Within PBEsol+DMFT, Sc2PdAuGa4 (Amm2) is found to have a calculated band gap of 0.00 eV.
intermetallic V2RhPt (Cmmm) was studied in r2SCAN, where its calculated band gap equals 0.00 eV.
Within mBJ, Zn4Mg4S7Se (P3m1) (+3% biaxial strain in the (10-10) plane, other dimensions held) is found to have a calculated band gap of 3.17 eV.
Within revTPSS, intermetallic TaRu3 (Pmm2) is found to have a calculated band gap of 0.00 eV.
C2H6Zn (P21/c) was studied in DD-RSH-CAM, where its calculated band gap equals 7.16 eV.
intermetallic WMo (Cmm2) (+3% biaxial strain in the (001) plane, other dimensions held) was studied in r2SCAN, where its calculated band gap equals 0.00 eV.
Within HSE06, BeCu4S5 (R3m) is found to have a calculated band gap of 0.00 eV.
the scandium oxide Sc2O3 (R-3c) was studied in HSE06, where its calculated band gap equals 6.06 eV. When Sc2O3 (Ia-3) is measured, the band gap is 5.9 eV (single crystal).
the samarium rhodium phosphide SmRhP (I41md) was studied in HSE12s, where its calculated band gap equals 0.00 eV.
Within LDA, AlSn4C2Se (P-6m2) is found to have a calculated band gap of 0.00 eV.
the gallium bismuth sulfide Ga2Bi2S5 (P-3m1) was studied in optB88-vdW, where its calculated band gap equals 0.00 eV.
MnTa2S2Se4 (P3m1) (no spin) was studied in MS-B86bl, where its calculated band gap equals 0.00 eV.